Computed values

## HCl-exposed a-HfO2 (initially 6.7 OH/nm²), HCl uptake 5.0 nm⁻², reaction HCl(g) → HCl(surface, split or whole), 1.20 nm² supercell
RPBE//r2SCAN+rVV10 results
remark: not checked against measurements; a rebuilt layer, which a real surface needn't reach; one patch of a glass that a learned potential made
integral reaction energy at this coverage, averaged from zero coverage: -0.50 eV
avg. reaction energy, initial coverage 3.3 nm⁻², final coverage as stated: -0.14 eV

## gas-phase ion-pair formation e⁻ + RhCp(CO)2 → RhCp(CO)⁻ + CO⁺ + e⁻
r2SCAN-D4//ωB97X-D3(BJ) results
remark: not checked against measurements
0 K thermochemical limit for the reaction: 14.81 eV